Calculated properties

La9Al3N2 (P-3m1), (0001) surface | r2SCAN | r2SCAN molecular adsorption energy of H2 -0.11 eV
Ta8Ru (R-3), (11-20) surface | r2SCAN+rVV10 | E_surf 3.3 J/m^2
CdZn4Se4S (Imm2) | DD-RSH-CAM with spin-orbit coupling | theoretical energy gap 2.8 eV
Bi2MgO5 (Pbca) | G0W0 from r2SCAN (with r2SCAN's spin-orbit coupling added) | theoretical lowest direct G₀W₀ quasiparticle gap including SOC 2.05 eV | smallest vertical gap minus band gap by single-shot GW including spin-orbit effects 0.04 eV
Y5PdSe4 (C2/m) | r2SCAN | shear modulus μ 40 GPa | elastic modulus (E) 103 GPa
BiCd2SbO6 (R3) | r2SCAN | incompressibility 142 GPa
NaPt3Si2 (Imm2) | r2SCAN | shear modulus μ 41 GPa | elastic modulus (E) 113 GPa
Nb2MnFe3 (P63/mmc), double counting: fixed, kelvin: 600 | r2SCAN+DMFT at 600 K with a fixed double counting, paramagnetic | energy gap from paramagnetic DMFT 0.0 eV | largest dynamically screened local magnetic moment along a single axis in the paramagnetic phase (DMFT) 0.61 Bohr magnetons | largest single-axis instantaneous local moment from dynamical mean-field theory 2.17 Bohr magnetons